Computed values

A neutral La vacancy in La2CuZnSi2 [P-6m2] (24-atom cell) was studied in r2SCAN+SOC, where its DOS within ~0.4 eV of EF equals 0.479 states/eV per atom.
A neutral Ti-on-Hf antisite in ordered Hf0.5Ti0.5Rh3 [P4/mmm] (supercell of 32 atoms) was studied in HISS, where its DOS within ~0.4 eV of EF equals 0.523 states/eV per atom.
A Zn-for-Ga substitution (site 1 of 3) in Al5Ga3N7As [Cm] (1 of 6 replaced) was studied in HSE06 (remark: doubtful: the cell isn't fully relaxed), where its substitution energy E_sub equals 0.10 eV.
La5GdPtMg2 [Amm2] was studied in PBEsol, where its density equals 6.787 g cm⁻³, its average nearest-neighbor distance equals 3.169 Å, its lattice constant a equals 3.688 Å, its b-axis length equals 15.89 Å, its lattice constant c equals 9.145 Å and its average distance from La to its 2 nearest neighbors equals 3.129 Å.